Q: What does r2SCAN meta-GGA give for Pt7SrBa2B2 [R-3m]?
A: The shear modulus is 52.9 GPa, the Young's modulus E is 140 GPa, the lateral contraction ratio ν is 0.32, the crystal density is 13.3 g/cm³, the modulus of hydrostatic compression is 127 GPa and the universal anisotropy is 0.39.